compound  space group  method  remark  E_f [eV atom⁻¹]
Au3Zn2Al  Cmmm, no. 65  PET-OMat-S (machine-learned potential)  -  -0.26
RbNaZnO2  C2/c, no. 15  r2SCAN+D3(BJ)  -  -1.55
VNi2Ag  P4/mmm, no. 123  r²SCAN  -  0.05
Mg2Hg2SSe3  P3m1  LDA+SOC  -  -0.74
ZrPt5As  P4/mmm, no. 123  r2SCAN+rVV10  -  -0.76
Hf4NiGe  I422, no. 97  MACE-MPA-0 (machine-learned potential)  -  -0.47
NaFeO6Cl  P312, no. 149  GGA-PBEsol  -  -0.56
Zr2NbN3  Immm  vdW-DF-C09  -  -2.00
CdNbPt2  P4/mmm, no. 123  HSE  -  -0.66
InGaAl2N3As  Pm, no. 6  HSE  -  -0.36
YNbO4  P2/c, no. 13  optB86b-vdW  doubtful: it includes the strain energy of another functional's geometry  -3.34
MgLaNi2As2  P-3m1, no. 164  RPA@r2SCAN  -  -0.83
K3InBr4  I4/mmm, no. 139  r²SCAN  -  -1.76
SrSnSe2  R-3m, no. 166  BEEF-vdW  -  -1.26
MgAlPSe  R3m, no. 160  PET-OMat-S (machine-learned potential)  -  -0.86
Sb2OSe2  Cmc21, no. 36  SevenNet-l3i5 (machine-learned potential)  -  -0.53
InAuZrCl6  P3m1  TM  -  -1.18
YZrCu2In2  P-6m2, no. 187  PET-MAD-S 1.6 (machine-learned potential)  -  -0.41
MoPt8  I4/mmm, no. 139  HSE  -  -0.22
NbNiPd  I4mm  r²SCAN  -  -0.29
Rb2ZnGeTe4  I-42m, no. 121  OFR2  -  -0.64
YMg3Pt4Sb4  P-43m, no. 215  HSE  doubtful: it includes the strain energy of another functional's geometry  -0.97
MgCdZn2S4  I-42m, no. 121  r²SCAN  -  -1.11
Co3Ag2Al  C2/m, no. 12  PET-OMat-S (machine-learned potential)  -  0.16
Sr2AuSi  Amm2, no. 38  GGA-PBEsol  -  -0.56
SnPbGe7Si  Cm, no. 8  optPBE-vdW  -  0.11
ordered Ta1.5Nb1.5Ir  R32, no. 155  GGA-PBEsol  -  -0.45
HfZrTi2Ni4Ge4  Pm, no. 6  r²SCAN  -  -0.78
Mg3Zn3HfO8  C2/m  HSE  -  -2.36
LiFe2IO6  R3, no. 146  HSE  -  -1.20
TiNb2B4  Immm, no. 71  rMS-RPBEl  -  -0.91
TiV2CN2  P3m1  r²SCAN  -  -1.00